Relaxed structures from a DFT study of S on Ge's site next to a vacancy of Ge in Ge (Fd-3m)

They can include metastable forms and reference structures, such as a clean host or a free molecule. Learned potentials proposed many of the starting structures, and made any amorphous part.

A periodic cell (Ge214S, charge -2), relaxed in HSE06:
215
Lattice="-16.9712 0.0001 0 -0.0001 16.9732 0 0 0 -16.9735" pbc="T T T"
Ge -4.877 12.13 -16.391
Ge -2.229 14.778 -16.39
Ge -16.285 0.691 -16.288
Ge -10.611 0.694 -16.272
Ge -4.947 0.689 -16.273
Ge -13.436 3.526 -16.271
Ge -7.765 3.541 -16.272
Ge -2.126 3.527 -16.272
Ge -16.259 6.339 -16.261
Ge -10.597 6.365 -16.271
Ge -4.92 6.405 -16.279
Ge -13.41 9.189 -16.261
Ge -7.762 9.215 -16.288
Ge -2.091 9.182 -16.254
Ge -16.253 11.992 -16.254
Ge -10.598 12.028 -16.272
Ge -13.476 14.822 -16.279
Ge -7.76 14.849 -16.273
Ge -12.02 2.114 -14.855
Ge -6.356 2.115 -14.863
Ge -0.709 2.112 -14.858
Ge -9.185 4.949 -14.855
Ge -3.535 4.957 -14.865
Ge -6.362 7.793 -14.865
Ge -9.183 10.61 -14.858
Ge -3.544 10.68 -14.913
Ge -12.027 13.437 -14.865
Ge -6.334 13.415 -14.883
Ge -0.779 13.445 -14.913
Ge -3.514 16.236 -14.883
Ge -14.863 16.264 -14.865
Ge -9.186 16.258 -14.863
Ge -14.841 4.935 -14.844
Ge -12.006 7.771 -14.844
Ge -0.674 7.766 -14.839
Ge -14.837 10.576 -14.839
Ge -2.131 0.694 -13.453
Ge -4.92 9.207 -13.478
Ge -7.765 12.033 -13.453
Ge -16.277 14.822 -13.478
Ge -4.951 14.853 -13.458
Ge -13.441 0.698 -13.443
Ge -7.776 0.705 -13.443
Ge -16.269 3.526 -13.438
Ge -10.604 3.533 -13.441
Ge -4.948 3.537 -13.445
Ge -13.432 6.362 -13.434
Ge -7.769 6.371 -13.443
Ge -2.128 6.365 -13.438
Ge -16.259 9.189 -13.411
Ge -10.597 9.199 -13.438
Ge -13.436 12.029 -13.438
Ge -2.124 12.025 -13.441
Ge -10.608 14.85 -13.445
Ge -14.853 2.114 -12.022
Ge -9.19 2.119 -12.025
Ge -3.531 2.12 -12.03
Ge -12.018 4.947 -12.019
Ge -6.359 4.953 -12.025
Ge -0.705 4.95 -12.023
Ge -14.841 7.771 -12.007
Ge -9.185 7.783 -12.022
Ge -3.535 7.793 -12.029
Ge -12.021 10.606 -12.023
Ge -6.348 10.615 -12.042
Ge -0.714 10.615 -12.017
Ge -14.863 13.437 -12.029
Ge -9.19 13.433 -12.03
Ge -3.542 13.443 -12.028
Ge -0.713 16.249 -12.042
Ge -12.024 16.261 -12.025
Ge -6.359 16.261 -12.029
Ge -16.27 0.694 -10.613
Ge -10.608 0.705 -10.61
Ge -4.949 0.707 -10.612
Ge -13.439 3.534 -10.606
Ge -7.776 3.538 -10.61
Ge -2.125 3.536 -10.608
Ge -16.269 6.365 -10.599
Ge -10.604 6.369 -10.606
Ge -4.948 6.373 -10.61
Ge -13.436 9.199 -10.599
Ge -7.765 9.2 -10.613
Ge -2.126 9.2 -10.6
Ge -16.27 12.028 -10.6
Ge -10.607 12.026 -10.608
Ge -4.946 12.024 -10.606
Ge -13.443 14.85 -10.609
Ge -2.122 14.848 -10.606
Ge -7.778 14.85 -10.612
Ge -12.024 2.119 -9.191
Ge -6.362 2.122 -9.194
Ge -0.713 2.116 -9.189
Ge -14.853 4.95 -9.186
Ge -9.19 4.953 -9.191
Ge -3.531 4.958 -9.192
Ge -12.02 7.783 -9.186
Ge -6.356 7.79 -9.187
Ge -0.709 7.785 -9.184
Ge -14.856 10.61 -9.184
Ge -9.187 10.615 -9.189
Ge -3.533 10.619 -9.177
Ge -12.028 13.433 -9.192
Ge -6.364 13.44 -9.191
Ge -0.718 13.434 -9.177
Ge -14.861 16.258 -9.187
Ge -9.193 16.264 -9.194
Ge -3.538 16.266 -9.191
Ge -13.441 0.705 -7.777
Ge -7.777 0.706 -7.778
Ge -2.117 0.693 -7.765
Ge -16.27 3.541 -7.766
Ge -10.608 3.538 -7.778
Ge -4.949 3.54 -7.78
Ge -13.441 6.371 -7.77
Ge -7.776 6.371 -7.777
Ge -2.131 6.38 -7.766
Ge -16.285 9.216 -7.763
Ge -10.611 9.2 -7.766
Ge -4.947 9.2 -7.761
Ge -13.451 12.033 -7.767
Ge -7.764 12.019 -7.765
Ge -16.271 14.849 -7.761
Ge -4.942 14.844 -7.77
Ge -10.611 14.85 -7.779
Ge -2.127 12.028 -7.745
Ge -14.861 2.115 -6.357
Ge -9.193 2.122 -6.363
Ge -3.538 2.119 -6.365
Ge -12.024 4.953 -6.36
Ge -6.359 4.957 -6.36
Ge -14.863 7.793 -6.363
Ge -9.186 7.79 -6.357
Ge -9.19 13.44 -6.365
Ge -12.028 16.261 -6.36
Ge -6.363 16.265 -6.364
Ge -0.713 4.97 -6.348
Ge -3.514 7.811 -6.335
Ge -12.04 10.615 -6.348
Ge -6.329 10.636 -6.33
Ge -0.712 10.613 -6.318
Ge -14.881 13.415 -6.335
Ge -3.545 13.446 -6.326
Ge -0.735 16.23 -6.329
Ge -4.951 6.385 -4.952
Ge -13.456 14.853 -4.952
Ge -16.27 0.689 -4.948
Ge -10.611 0.707 -4.949
Ge -4.942 0.698 -4.943
Ge -13.443 3.537 -4.949
Ge -7.778 3.54 -4.949
Ge -2.122 3.534 -4.947
Ge -16.277 6.405 -4.921
Ge -10.608 6.373 -4.949
Ge -13.476 9.207 -4.921
Ge -7.76 9.2 -4.947
Ge -2.229 9.318 -4.877
Ge -10.605 12.024 -4.947
Ge -4.872 11.974 -4.872
Ge -16.388 12.13 -4.877
Ge -7.769 14.844 -4.943
Ge -2.073 14.772 -4.871
Ge -12.028 2.12 -3.532
Ge -6.364 2.119 -3.539
Ge -0.717 2.105 -3.533
Ge -14.863 4.957 -3.536
Ge -9.19 4.958 -3.532
Ge -3.542 4.955 -3.542
Ge -12.027 7.793 -3.535
Ge -6.334 7.811 -3.514
Ge -0.779 7.841 -3.544
Ge -9.176 10.619 -3.533
Ge -14.911 10.68 -3.544
Ge -12.026 13.443 -3.542
Ge -6.325 13.446 -3.545
Ge -14.881 16.236 -3.514
Ge -3.545 16.227 -3.545
Ge -9.19 16.266 -3.539
Ge -3.261 10.939 -3.262
Ge -1.037 13.162 -3.261
Ge -4.876 9.318 -2.229
Ge -16.388 14.779 -2.229
Ge -13.45 0.694 -2.131
Ge -7.764 0.693 -2.117
Ge -2.127 0.673 -2.127
Ge -16.27 3.528 -2.126
Ge -10.607 3.536 -2.125
Ge -4.946 3.534 -2.123
Ge -13.436 6.365 -2.128
Ge -7.765 6.381 -2.131
Ge -2.124 6.369 -2.124
Ge -16.253 9.182 -2.091
Ge -10.598 9.2 -2.126
Ge -13.44 12.025 -2.124
Ge -7.744 12.028 -2.127
Ge -10.605 14.848 -2.123
Ge -4.872 14.773 -2.073
Ge -3.261 13.163 -1.037
Ge -3.544 7.841 -0.779
Ge -14.911 13.445 -0.779
Ge -14.856 2.112 -0.709
Ge -9.187 2.117 -0.713
Ge -3.533 2.105 -0.718
Ge -0.714 4.945 -0.714
Ge -12.021 4.95 -0.705
Ge -6.347 4.97 -0.714
Ge -14.837 7.767 -0.675
Ge -9.183 7.786 -0.709
Ge -12.016 10.615 -0.714
Ge -6.317 10.614 -0.712
Ge -9.176 13.434 -0.718
Ge -12.04 16.249 -0.714
Ge -6.329 16.231 -0.734
Ge -0.712 16.219 -0.712
S -0.636 10.536 -0.635

A periodic cell (Ge214S), relaxed in HSE06:
215
Lattice="-16.9712 0.0001 0 -0.0001 16.9732 0 0 0 -16.9735" pbc="T T T"
Ge -16.255 0.696 -16.291
Ge -10.599 0.705 -16.266
Ge -4.94 0.704 -16.251
Ge -13.424 3.535 -16.278
Ge -7.768 3.541 -16.261
Ge -16.255 6.367 -16.268
Ge -10.594 6.369 -16.268
Ge -13.437 9.199 -16.265
Ge -16.258 12.023 -16.261
Ge -10.592 12.013 -16.256
Ge -13.429 14.843 -16.273
Ge -7.769 14.846 -16.254
Ge -2.109 14.841 -16.259
Ge -2.108 3.553 -16.249
Ge -4.925 6.379 -16.237
Ge -7.713 9.185 -16.204
Ge -2.103 9.185 -16.237
Ge -4.925 11.994 -16.23
Ge -12.006 2.127 -14.856
Ge -0.699 2.1 -14.872
Ge -14.838 4.943 -14.864
Ge -12.016 7.78 -14.86
Ge -12.014 13.429 -14.85
Ge -14.837 16.269 -14.864
Ge -6.352 2.128 -14.844
Ge -9.172 4.964 -14.848
Ge -3.513 4.978 -14.814
Ge -0.661 7.786 -14.829
Ge -14.859 10.598 -14.843
Ge -9.163 10.6 -14.827
Ge -3.479 10.613 -14.792
Ge -6.347 13.424 -14.842
Ge -0.701 13.429 -14.836
Ge -3.528 16.244 -14.838
Ge -9.184 16.264 -14.846
Ge -6.246 7.799 -14.74
Ge -16.234 3.49 -13.468
Ge -16.25 14.856 -13.452
Ge -13.411 0.696 -13.446
Ge -7.767 0.708 -13.433
Ge -2.116 0.702 -13.44
Ge -10.592 3.544 -13.437
Ge -4.934 3.544 -13.428
Ge -13.434 6.367 -13.446
Ge -7.745 6.376 -13.423
Ge -2.069 6.386 -13.388
Ge -10.606 9.192 -13.435
Ge -16.315 9.271 -13.387
Ge -1.998 11.948 -13.371
Ge -13.442 12.023 -13.444
Ge -7.725 12.003 -13.403
Ge -10.59 14.837 -13.437
Ge -4.936 14.816 -13.407
Ge -4.718 9.156 -13.247
Ge -0.666 4.894 -12.064
Ge -14.873 7.786 -12.069
Ge -14.83 2.1 -12.031
Ge -9.178 2.131 -12.02
Ge -3.526 2.118 -12.021
Ge -12.019 4.955 -12.031
Ge -6.331 4.969 -12.01
Ge -9.187 7.779 -12.025
Ge -12.034 10.601 -12.028
Ge -6.29 10.558 -11.979
Ge -14.867 13.428 -12.029
Ge -9.178 13.416 -12.015
Ge -3.465 13.39 -12.021
Ge -12.008 16.254 -12.024
Ge -6.354 16.257 -12.02
Ge -0.697 16.263 -12.034
Ge -0.936 10.334 -11.798
Ge -3.15 7.821 -11.683
Ge -16.313 6.386 -10.66
Ge -16.332 11.947 -10.732
Ge -16.261 0.702 -10.614
Ge -10.608 0.717 -10.612
Ge -4.951 0.709 -10.609
Ge -2.116 3.539 -10.614
Ge -13.453 3.553 -10.622
Ge -7.761 3.551 -10.602
Ge -10.608 6.37 -10.611
Ge -4.862 6.377 -10.614
Ge -13.465 9.185 -10.628
Ge -7.777 9.191 -10.601
Ge -10.616 12.013 -10.613
Ge -4.961 12.067 -10.55
Ge -13.444 14.84 -10.621
Ge -7.784 14.856 -10.611
Ge -2.12 14.863 -10.61
Ge -1.047 7.818 -9.578
Ge -14.91 10.612 -9.251
Ge -0.71 13.389 -9.265
Ge -12.035 2.135 -9.201
Ge -6.378 2.106 -9.19
Ge -0.709 2.117 -9.204
Ge -3.563 4.902 -9.167
Ge -14.888 4.977 -9.216
Ge -9.179 4.97 -9.197
Ge -12.036 7.787 -9.211
Ge -6.321 7.785 -9.231
Ge -9.2 10.605 -9.194
Ge -12.043 13.42 -9.203
Ge -14.864 16.244 -9.202
Ge -9.211 16.262 -9.189
Ge -3.535 16.274 -9.195
S -3.617 10.683 -9.112
Ge -6.387 13.471 -9.142
Ge -16.455 9.156 -8.012
Ge -2.116 6.376 -7.867
Ge -13.451 0.704 -7.79
Ge -7.803 0.708 -7.775
Ge -2.121 0.709 -7.779
Ge -16.274 3.544 -7.795
Ge -4.967 3.496 -7.762
Ge -10.614 3.556 -7.786
Ge -13.464 6.379 -7.805
Ge -7.75 6.388 -7.778
Ge -10.618 9.189 -7.786
Ge -4.979 9.245 -7.75
Ge -13.472 11.994 -7.805
Ge -7.812 12.035 -7.77
Ge -2.18 12.067 -7.769
Ge -16.295 14.815 -7.794
Ge -10.634 14.842 -7.785
Ge -4.968 14.898 -7.762
Ge -14.962 7.799 -6.483
Ge -14.857 2.127 -6.377
Ge -9.208 2.135 -6.364
Ge -3.54 2.106 -6.351
Ge -6.363 4.946 -6.367
Ge -12.041 4.967 -6.377
Ge -0.72 4.968 -6.397
Ge -9.193 7.784 -6.372
Ge -3.499 7.785 -6.408
Ge -12.043 10.603 -6.381
Ge -0.752 10.558 -6.439
Ge -14.86 13.424 -6.383
Ge -9.22 13.445 -6.353
Ge -12.035 16.267 -6.371
Ge -0.71 16.257 -6.376
Ge -6.392 10.656 -6.338
Ge -3.588 13.471 -6.342
Ge -6.388 16.289 -6.342
Ge -16.269 0.708 -4.963
Ge -10.615 0.708 -4.954
Ge -13.441 3.54 -4.961
Ge -2.128 3.55 -4.968
Ge -16.279 6.376 -4.984
Ge -10.613 6.37 -4.959
Ge -4.952 6.388 -4.979
Ge -13.498 9.185 -5.016
Ge -2.129 9.191 -4.952
Ge -16.299 12.003 -5.004
Ge -10.628 12.014 -4.951
Ge -13.448 14.846 -4.961
Ge -4.955 0.708 -4.926
Ge -7.784 3.544 -4.945
Ge -7.784 9.19 -4.946
Ge -4.96 12.035 -4.917
Ge -7.791 14.851 -4.939
Ge -2.12 14.856 -4.945
Ge -0.711 2.131 -3.551
Ge -14.854 4.964 -3.557
Ge -12.046 7.788 -3.568
Ge -14.875 10.6 -3.566
Ge -0.715 13.416 -3.552
Ge -12.026 2.125 -3.541
Ge -6.366 2.135 -3.522
Ge -9.197 4.96 -3.532
Ge -3.533 4.97 -3.55
Ge -6.358 7.784 -3.536
Ge -0.706 7.779 -3.542
Ge -9.196 10.613 -3.533
Ge -3.536 10.605 -3.529
Ge -12.031 13.437 -3.538
Ge -6.377 13.445 -3.509
Ge -14.856 16.264 -3.546
Ge -9.199 16.272 -3.53
Ge -3.541 16.262 -3.518
Ge -13.436 0.705 -2.13
Ge -7.775 0.708 -2.113
Ge -2.118 0.717 -2.121
Ge -16.265 3.544 -2.137
Ge -10.605 3.536 -2.124
Ge -4.944 3.556 -2.115
Ge -13.434 6.369 -2.135
Ge -7.77 6.37 -2.116
Ge -2.119 6.37 -2.121
Ge -16.266 9.192 -2.123
Ge -10.605 9.19 -2.124
Ge -4.944 9.189 -2.111
Ge -13.446 12.013 -2.138
Ge -7.779 12.014 -2.101
Ge -2.117 12.013 -2.113
Ge -16.265 14.837 -2.14
Ge -10.609 14.848 -2.12
Ge -4.945 14.842 -2.096
Ge -14.846 2.127 -0.722
Ge -9.188 2.125 -0.703
Ge -3.529 2.135 -0.694
Ge -12.013 4.957 -0.716
Ge -6.353 4.967 -0.688
Ge -0.7 4.955 -0.71
Ge -14.842 7.78 -0.713
Ge -9.161 7.788 -0.683
Ge -3.519 7.787 -0.693
Ge -12.019 10.606 -0.71
Ge -6.349 10.603 -0.686
Ge -0.703 10.601 -0.695
Ge -14.851 13.429 -0.715
Ge -9.191 13.437 -0.697
Ge -3.527 13.42 -0.686
Ge -12.02 16.267 -0.709
Ge -6.359 16.267 -0.694
Ge -0.707 16.254 -0.721

A periodic cell (Ge214S, charge -1, net moment 1 μB), relaxed in HSE06:
215
Lattice="-16.9712 0.0001 0 -0.0001 16.9732 0 0 0 -16.9735" pbc="T T T"
Ge -16.261 0.699 -16.277
Ge -10.603 0.704 -16.265
Ge -4.943 0.702 -16.252
Ge -13.432 3.535 -16.271
Ge -7.771 3.538 -16.262
Ge -2.118 3.549 -16.251
Ge -16.265 6.369 -16.262
Ge -10.599 6.366 -16.267
Ge -13.444 9.197 -16.258
Ge -16.263 12.018 -16.254
Ge -10.598 12.014 -16.254
Ge -13.434 14.843 -16.268
Ge -7.772 14.844 -16.255
Ge -2.111 14.836 -16.255
Ge -4.935 6.372 -16.243
Ge -7.74 9.183 -16.229
Ge -2.11 9.185 -16.235
Ge -4.928 11.998 -16.241
Ge -12.015 2.123 -14.852
Ge -0.702 2.112 -14.861
Ge -14.845 4.946 -14.857
Ge -12.021 7.777 -14.856
Ge -14.847 16.263 -14.855
Ge -6.354 2.126 -14.844
Ge -9.18 4.958 -14.847
Ge -3.512 4.979 -14.817
Ge -6.292 7.799 -14.783
Ge -0.681 7.776 -14.821
Ge -14.873 10.587 -14.829
Ge -9.17 10.6 -14.831
Ge -3.506 10.608 -14.801
Ge -12.022 13.426 -14.847
Ge -6.35 13.423 -14.845
Ge -0.715 13.415 -14.828
Ge -3.529 16.244 -14.836
Ge -9.188 16.263 -14.846
Ge -13.425 0.699 -13.441
Ge -7.77 0.705 -13.434
Ge -2.119 0.705 -13.436
Ge -16.255 3.518 -13.447
Ge -10.598 3.539 -13.436
Ge -4.94 3.548 -13.431
Ge -13.44 6.369 -13.437
Ge -7.753 6.368 -13.431
Ge -2.122 6.411 -13.376
Ge -10.608 9.191 -13.434
Ge -16.329 9.254 -13.372
Ge -2.009 11.922 -13.368
Ge -13.449 12.018 -13.439
Ge -7.734 12.006 -13.405
Ge -16.257 14.842 -13.445
Ge -10.599 14.839 -13.436
Ge -4.937 14.812 -13.407
Ge -4.78 9.125 -13.312
Ge -14.841 2.112 -12.028
Ge -9.183 2.125 -12.019
Ge -3.527 2.127 -12.02
Ge -0.684 4.943 -12.047
Ge -12.022 4.951 -12.028
Ge -6.336 4.971 -12.006
Ge -14.882 7.776 -12.05
Ge -9.189 7.774 -12.027
Ge -6.3 10.549 -12.004
Ge -12.036 10.598 -12.023
Ge -14.874 13.415 -12.015
Ge -9.184 13.419 -12.019
Ge -3.466 13.382 -12.025
Ge -12.017 16.255 -12.021
Ge -6.353 16.257 -12.021
Ge -0.7 16.261 -12.031
Ge -0.957 10.308 -11.774
Ge -3.193 7.932 -11.727
Ge -4.848 6.404 -10.666
Ge -16.335 11.922 -10.722
Ge -16.265 0.705 -10.611
Ge -10.609 0.71 -10.612
Ge -4.948 0.711 -10.611
Ge -13.451 3.549 -10.612
Ge -7.764 3.547 -10.61
Ge -2.117 3.553 -10.614
Ge -16.326 6.411 -10.608
Ge -10.609 6.368 -10.61
Ge -13.467 9.185 -10.62
Ge -7.777 9.19 -10.606
Ge -10.616 12.014 -10.613
Ge -4.962 12.049 -10.564
Ge -13.447 14.837 -10.619
Ge -7.782 14.852 -10.613
Ge -2.12 14.854 -10.61
Ge -1.003 7.932 -9.537
Ge -0.706 13.382 -9.265
Ge -12.031 2.129 -9.2
Ge -6.368 2.118 -9.193
Ge -0.71 2.127 -9.204
Ge -14.885 4.979 -9.218
Ge -9.177 4.967 -9.198
Ge -3.546 4.951 -9.184
Ge -12.037 7.783 -9.207
Ge -6.313 7.777 -9.248
Ge -14.902 10.608 -9.224
Ge -9.2 10.602 -9.197
Ge -12.037 13.425 -9.199
Ge -6.383 13.459 -9.151
Ge -14.866 16.244 -9.201
Ge -9.202 16.263 -9.19
Ge -3.533 16.272 -9.197
S -3.612 10.68 -9.117
Ge -2.065 6.403 -7.881
Ge -16.39 9.125 -7.95
Ge -13.45 0.702 -7.787
Ge -7.791 0.712 -7.779
Ge -2.119 0.711 -7.782
Ge -16.271 3.548 -7.79
Ge -4.947 3.525 -7.783
Ge -10.609 3.551 -7.785
Ge -13.459 6.372 -7.794
Ge -7.745 6.39 -7.785
Ge -10.617 9.188 -7.785
Ge -4.971 9.232 -7.759
Ge -13.461 11.998 -7.802
Ge -7.809 12.03 -7.772
Ge -2.167 12.049 -7.768
Ge -16.295 14.812 -7.793
Ge -10.625 14.846 -7.784
Ge -4.962 14.886 -7.768
Ge -14.858 2.127 -6.376
Ge -9.201 2.131 -6.366
Ge -3.537 2.118 -6.361
Ge -6.357 4.948 -6.372
Ge -12.035 4.962 -6.376
Ge -0.724 4.971 -6.394
Ge -14.919 7.799 -6.437
Ge -9.19 7.78 -6.375
Ge -3.482 7.777 -6.416
Ge -0.726 10.549 -6.43
Ge -12.037 10.603 -6.375
Ge -14.857 13.423 -6.38
Ge -9.214 13.444 -6.355
Ge -12.033 16.266 -6.369
Ge -0.71 16.257 -6.377
Ge -6.385 10.646 -6.345
Ge -3.579 13.459 -6.347
Ge -6.381 16.284 -6.349
Ge -16.268 0.705 -4.96
Ge -10.613 0.708 -4.954
Ge -13.44 3.538 -4.958
Ge -7.779 3.543 -4.951
Ge -2.12 3.547 -4.965
Ge -16.271 6.368 -4.976
Ge -10.61 6.367 -4.958
Ge -4.945 6.39 -4.984
Ge -13.473 9.183 -4.989
Ge -2.124 9.19 -4.952
Ge -16.297 12.006 -4.995
Ge -10.623 12.015 -4.95
Ge -13.447 14.845 -4.958
Ge -4.95 0.712 -4.939
Ge -7.781 9.187 -4.948
Ge -4.958 12.03 -4.921
Ge -7.787 14.851 -4.943
Ge -2.118 14.852 -4.948
Ge -3.532 4.967 -3.552
Ge -12.035 7.785 -3.555
Ge -14.871 10.6 -3.56
Ge -12.025 2.124 -3.54
Ge -6.364 2.131 -3.528
Ge -0.711 2.125 -3.546
Ge -14.855 4.958 -3.549
Ge -9.194 4.956 -3.535
Ge -6.355 7.78 -3.539
Ge -0.704 7.774 -3.541
Ge -9.195 10.61 -3.534
Ge -3.533 10.602 -3.529
Ge -12.031 13.434 -3.536
Ge -6.375 13.444 -3.515
Ge -0.712 13.419 -3.546
Ge -14.856 16.263 -3.542
Ge -9.198 16.269 -3.531
Ge -3.54 16.263 -3.528
Ge -13.437 0.704 -2.126
Ge -7.776 0.708 -2.116
Ge -2.119 0.71 -2.121
Ge -16.265 3.539 -2.131
Ge -10.606 3.536 -2.123
Ge -4.944 3.551 -2.12
Ge -13.435 6.366 -2.13
Ge -7.771 6.367 -2.119
Ge -2.12 6.368 -2.12
Ge -16.268 9.191 -2.121
Ge -10.607 9.189 -2.122
Ge -4.945 9.188 -2.112
Ge -13.448 12.014 -2.131
Ge -7.779 12.015 -2.107
Ge -2.117 12.013 -2.113
Ge -16.266 14.839 -2.13
Ge -10.61 14.847 -2.119
Ge -4.946 14.846 -2.104
Ge -14.85 2.123 -0.714
Ge -9.19 2.123 -0.704
Ge -3.53 2.129 -0.698
Ge -12.018 4.953 -0.711
Ge -6.354 4.961 -0.694
Ge -0.703 4.951 -0.707
Ge -14.847 7.777 -0.708
Ge -9.175 7.785 -0.694
Ge -3.523 7.783 -0.692
Ge -12.023 10.602 -0.706
Ge -6.355 10.603 -0.692
Ge -0.707 10.598 -0.693
Ge -14.855 13.426 -0.707
Ge -9.193 13.434 -0.698
Ge -3.532 13.425 -0.692
Ge -12.023 16.264 -0.706
Ge -6.361 16.266 -0.696
Ge -0.71 16.255 -0.712
